* monoclinic Ni$_{6}$Sc$_{2}$Si (C2/m): HSE06 hybrid DFT electronic DOS in a window of about ±0.2 eV centered on the Fermi energy 0.326 states/eV per atom
* TaSn3SSe7 (Pm), sheet, 2 layers: BEEF-vdW electronic DOS in a window of about ±0.2 eV centered on the Fermi energy 0.166 states/eV per atom
* monoclinic C$_{2}$FeY$_{2}$ (C2/m): HSE06 hybrid DFT electronic DOS in a window of about ±0.2 eV centered on the Fermi energy 0.308 states/eV per atom, electron spin polarization in an energy window around E$_{F}$ -30.62 %, largest on-site spin moment 2.332 Bohr magnetons
* Ta2C (P-31m), (10-11) surface, 10.1 Å film: HSE06 hybrid DFT electronic DOS in a window of about ±0.2 eV centered on the Fermi energy 0.301 states/eV per atom
* Y3Pt2PdIn2Sn (Amm2), (010) surface, 13.3 Å film: r2SCAN meta-GGA (remark: doubtful) electronic DOS in a window of about ±0.2 eV centered on the Fermi energy 0.577 states/eV per atom
* orthorhombic AlNbRu$_{3}$Ti (Amm2): r2SCAN meta-GGA electronic DOS in a window of about ±0.2 eV centered on the Fermi energy 0.173 states/eV per atom
* monoclinic AsPd$_{2}$Te (P2$_{1}$/c), (010) slab, 9.7 Å film: r2SCAN meta-GGA electronic DOS in a window of about ±0.2 eV centered on the Fermi energy 0.545 states/eV per atom
* tetragonal GaNb$_{6}$Pt (I4/mmm): r2SCAN meta-GGA electronic DOS in a window of about ±0.2 eV centered on the Fermi energy 0.857 states/eV per atom